Simulation summary

At the DFT-r2SCAN level, GaP (space group F-43m) doped with Be to 1.5×10²¹ cm⁻³ (6.25% substitution of Ga) (periodic dopants in charge state q = 0, undoped lattice parameters from r2SCAN) (remark: not checked against measurements) shows a mean linear lattice strain if the cell were freed of -0.574 %, a linear lattice strain per dopant density of -3.72 Å³ and a calculated change in the band gap from the dopants' lattice strain alone of -0.029 eV.

According to optB88-vdW//rev-vdW-DF2, the reaction Rh(hfac)(CO)2(g) + 1/2 N2H4(g) → Rh(s) + 2 CF3CHO(g) + HCN(g) + 2 CO(g) (hfac: hexafluoroacetylacetonate) (remark: this method missed its lab check, putting depositions too far uphill) has an electronic reaction energy of 3.19 eV, a reaction free energy with each gas at 1 bar (200 °C) of 0.05 eV, a reaction free energy with each gas at 1 bar (300 °C) of -0.54 eV and a reaction free energy with each gas at 1 bar (400 °C) of -1.11 eV.

At the binary-encounter-Bethe (BEB) theory on G0W0 levels//ωB97X-D3(BJ) level, gaseous Ta(NH2) (name: amidotantalum) (remark: not checked against measurements) shows a total electron-impact ionization cross section at 50 eV of 10.5 Å², a total electron-impact ionization cross section at 70 eV of 10.4 Å², a total electron-impact ionization cross section at 100 eV of 9.61 Å², a total electron-impact ionization cross section at 200 eV of 7.23 Å², a total electron-impact ionization cross section at 500 eV of 4.11 Å² and a total electron-impact ionization cross section at 1000 eV of 2.46 Å².

According to r2SCAN-D4//ωB97X-D3(BJ), the gas-phase dissociative ionization e⁻ + MnCp(C2Me2)(CO) → MnCp(CO)⁺ + MeC≡CMe + 2 e⁻ (C2Me2: 2-butyne) (remark: not checked against measurements; a ground state's spin is unsure) has a thermochemical threshold energy at 0 K of 7.95 eV.

At the LAK with a full core hole on r2SCAN geometries level, an O atom (of a hydroxyl; neighbours Ga at 2.19 Å (which has 6 O), In at 2.25 Å (5 O), In at 2.31 Å (6 O); H at 0.971 Å; 0.97 Å from the defect) at interstitial H (charge +1; as a hydroxyl; nearest metals Ga at 2.5 Å, In at 2.6 Å, Ga at 2.6 Å, In at 2.6 Å and Ga at 2.7 Å) in a-InGaO (In:Ga = 1:5) (1 eV broadening, energies calibrated against the measured ZnO peak) (remark: not checked against measurements; a learned potential made the glass) shows a peak cross-section of the O K-edge absorption (1st of 3 peaks) of 1.47 Mb, a peak cross-section of the O K-edge absorption (2nd of 3 peaks) of 0.85 Mb and a peak cross-section of the O K-edge absorption (3rd of 3 peaks) of 0.61 Mb.

According to r2SCAN on HSE06 geometries, the (Y(Hf)–Zr(Hf)) defect complex in baddeleyite-type hafnium(IV) oxide (charge +1, spin 1, about C1 symmetry, nucleus: O with 2 Hf at 2.10 to 2.12 Å, 1 Y at 2.25 Å and 1 O at 2.27 Å, 2.65 Å from the atom with the most spin) has a quadrupole coupling eQVzz/h of ¹⁷O of -8.24 MHz and a net spin on the atom (in its Voronoi cell) of 0.459 electrons.

According to r2SCAN on HSE06 geometries, Pt(Al) in sapphire (aluminum(III) oxide) (charge -1, spin 1, about C3 symmetry, nucleus: O with 3 Al at 1.81 to 1.95 Å and 1 Pt at 2.22 Å, 2.22 Å from the atom with the most spin, mean of 3 alike) has a quadrupole coupling eQVzz/h of ¹⁷O of 2.06 MHz and a net spin on the atom (in its Voronoi cell) of 0.108 electrons.

At the DFT-r2SCAN level, Ar(i) migration in Ni2Al3 (space group P-3m1, no. 164) (at the highest saddle for diffusion in three dimensions, Ar next to 4 Al and 3 Ni, host Ni/Al displaced off the lattice sites) shows a vibrational energy ħω of Ar in the fixed host (lowest of three modes) of 19 meV, a vibrational energy ħω of Ar in the fixed host (middle of three modes) of 23 meV and a vibrational energy ħω of Ar in the fixed host (highest of three modes) of 26 meV.